crystal, symmetry, case, theory, remark, result
Ge1 N1 Zr3, "Cmcm, no. 63", -, HISS, -, density of electronic states g(E) within roughly 0.4 eV on either side of the Fermi level 0.331 states/eV per atom
Eu2O3, C2/m, -, r2SCAN, -, density of electronic states g(E) within roughly 0.4 eV on either side of the Fermi level 0.544 states/eV per atom; electron spin polarization in an energy window around EF 100 %; maximum site-projected spin moment 6.050 Bohr magnetons
Au1 Ca2 Ge4 Pt3, "P4̄m2, no. 115", "neutral missing Ge atom (site 2 of 3), supercell of 30 atoms", LDA, -, density of electronic states g(E) within roughly 0.4 eV on either side of the Fermi level 0.435 states/eV per atom
ZrFeCoIn, F-43m, "Ta substituting for Zr, 12.5% Ta", PBEsol, "doubtful: the average over energy may be far from the value at the Fermi level itself, and can even change the other way", density of electronic states g(E) within roughly 0.4 eV on either side of the Fermi level 0.704 states/eV per atom